r²SCAN run on Li₃TaO₄ (I4̄3m) finished: ion-clamped dielectric constant (r²SCAN) = 3.51
r²SCAN run on Th2Ta2O9 (C2221) finished: ion-clamped dielectric constant (r²SCAN) = 5.03